Calculated properties

Formula	Space group	Method	Result
orthorhombic V2Si	Pnma, no. 62	DFT-r2SCAN	stiffness matrix element C11 322 GPa; stiffness matrix element C12 143 GPa; stiffness matrix element C13 113 GPa; stiffness matrix element C22 347 GPa; stiffness matrix element C23 150 GPa; stiffness matrix element C33 346 GPa
hexagonal Sc4C2BiAs	P-6m2, no. 187	DFT-r2SCAN	stiffness matrix element C11 160 GPa; stiffness matrix element C12 89.4 GPa; stiffness matrix element C13 52.2 GPa; stiffness matrix element C33 198 GPa; stiffness matrix element C44 54.0 GPa
orthorhombic AlCa4Ge3	Pmm2, no. 25	DFT-r2SCAN	stiffness matrix element C11 106 GPa; stiffness matrix element C12 23.1 GPa; stiffness matrix element C13 25.9 GPa; stiffness matrix element C22 92.1 GPa; stiffness matrix element C23 23.4 GPa; stiffness matrix element C33 94.1 GPa
monoclinic GaPt6Y2	C2/m, no. 12	DFT-r2SCAN	stiffness matrix element C44 27.9 GPa; stiffness matrix element C55 45.8 GPa; stiffness matrix element C66 83.5 GPa; stiffness matrix element C15 7.2 GPa; stiffness matrix element C25 -3.3 GPa; stiffness matrix element C35 13.5 GPa
orthorhombic diuranium oxide phosphate	Cmce, no. 64	r2SCAN+U	stiffness matrix element C44 38.5 GPa; stiffness matrix element C55 24.7 GPa; stiffness matrix element C66 18.7 GPa
tetragonal CuRhSrAs2	I-4m2, no. 119	DFT-r2SCAN	stiffness matrix element C11 134 GPa; stiffness matrix element C12 39.8 GPa; stiffness matrix element C13 44.9 GPa; stiffness matrix element C33 40.7 GPa; stiffness matrix element C44 34.4 GPa; stiffness matrix element C66 22.4 GPa
rhombohedral Al2Zn7Sr3	R-3m, no. 166	DFT-r2SCAN	stiffness matrix element C11 79.0 GPa; stiffness matrix element C12 38.3 GPa; stiffness matrix element C13 34.0 GPa; stiffness matrix element C33 95.7 GPa; stiffness matrix element C44 30.6 GPa; stiffness matrix element C14 -2.5 GPa
monoclinic SnCaBa2Te4	P2/m, no. 10	r2SCAN+rVV10	stiffness matrix element C46 13.4 GPa